| Crystal | Case | Method | Remark | Result |
|---|---|---|---|---|
| gaseous ZnEt(NHMe) | name: ethyl(methylamido)zinc | PBE0-D3(BJ)//ωB97X-D3(BJ) | not checked against measurements; the ion is at best metastable | EA_adiab -0.31 eV; anion vertical detachment energy 0.45 eV |
| gaseous SeHMe | name: hydrido(methyl)selenium | PBE0-D3(BJ)//ωB97X-D3(BJ) | not checked against measurements; the ion is at best metastable | adiabatic electron affinity (anion is a weakly bound complex of fragments) -0.45 eV |
| gaseous SnMe3F | name: fluorotrimethyltin | B2GP-PLYP-D3(BJ)//ωB97X-D3(BJ) | not checked against measurements; the ion is at best metastable; a dipole-bound anion wouldn't show in this basis | EA_adiab -0.24 eV |
| gaseous CF2C | - | ωB97M-V//ωB97X-D3(BJ) | not checked against measurements | EA_adiab 2.24 eV |
| gaseous YI | name: yttrium monoiodide | B2GP-PLYP-D3(BJ)//ωB97X-D3(BJ) | not checked against measurements; spin-contaminated | EA_adiab 0.71 eV |
| gaseous AlH2(NMe2) | name: (dimethylamido)dihydridoaluminium | PBE0-D3(BJ)//ωB97X-D3(BJ) | not checked against measurements; the ion is at best metastable | EA_adiab 0.08 eV; anion vertical detachment energy 0.67 eV |
| gaseous Mo(Me-amd) | name: (N,N'-dimethylacetamidinato)molybdenum | r2SCAN-D4//ωB97X-D3(BJ) | not checked against measurements; a ground state's spin is unsure | EA_adiab 0.53 eV; anion vertical detachment energy 0.78 eV |
| gaseous Hacnac | name: 4-methylamino-3-penten-2-one | B2GP-PLYP-D3(BJ)//ωB97X-D3(BJ) | more diffuse functions might bind the anion more; the ion is at best metastable; a dipole-bound anion wouldn't show in this basis | EA_adiab -0.48 eV |
| gaseous GaH | name: gallium monohydride | r2SCAN-D4//ωB97X-D3(BJ) | not checked against measurements; more diffuse functions might bind the anion more | EA_adiab 0.30 eV; anion vertical detachment energy 0.30 eV |
| gaseous Nb(NtBu)H | name: (tert-butylimido)hydridoniobium | ωB97M-V//ωB97X-D3(BJ) | not checked against measurements; a ground state's spin is unsure | EA_adiab 0.81 eV; anion vertical detachment energy 1.13 eV |
| gaseous ZnEt(NEtMe) | name: ethyl(ethylmethylamido)zinc | r2SCAN-D4//ωB97X-D3(BJ) | not checked against measurements; the ion is at best metastable | EA_adiab -0.22 eV; anion vertical detachment energy 0.53 eV |
| gaseous SbH(NHMe)2 | name: hydridobis(methylamido)antimony | ωB97M-V//ωB97X-D3(BJ) | not checked against measurements; the ion is at best metastable | EA_adiab -0.28 eV; anion vertical detachment energy 1.01 eV |